Calculated properties

With r2SCAN ΔSCF on r2SCAN+rVV10 geometries, we obtain for a surface Ti atom (bonded to 5 O, and to C of the adsorbate; 0.9 Å below the adsorbate-free surface's top heavy atom) beside the adsorbed product of the step AlMe3 → AlMe2* + Me* on pristine rutile TiO2(110) (areal coverage of 0.87 per square nanometer) (remark: its lab check passed, but had no case like this; the product may have lower forms; less sure for a transition metal in a compound) a Ti 2p3/2 XPS shift due to initial-state effects, measured from the substrate's own peak of -0.57 eV.
With r2SCAN ΔSCF on r2SCAN+rVV10 geometries, we obtain for a Ti atom (bonded to 4 O, and to 3 O of the surface) of intact adsorbed Ti(OMe)4 on bare alpha-Al2O3 (0001) (areal coverage of 0.73 per square nanometer) (remark: not checked against measurements; less sure for a transition metal in a compound) an initial-state part of the Ti 2p3/2 shift (relative to Ti bonded to 4 O in gaseous Ti(OMe)4) of 2.53 eV.
Calculations on a Ti atom (in Cl3Ti; bonded to 3 Cl, and to 3 O of the surface) of the adsorbed product of the step O-H* + TiCl4 → O-TiCl3* + HCl on hydroxylated hexagonal La2O3(0001) (10.0 OH/nm²) (areal coverage of 0.83 per square nanometer) with r2SCAN ΔSCF on r2SCAN+rVV10 geometries (remark: not checked against measurements; one of several forms of this termination; the surface is metastable, as it has a lower form; the product may have lower forms; less sure for a transition metal in a compound) yield an initial-state contribution to the Ti 2p3/2 core-level shift relative to Ti bonded to 4 Cl in gas-phase TiCl4 of -2.27 eV.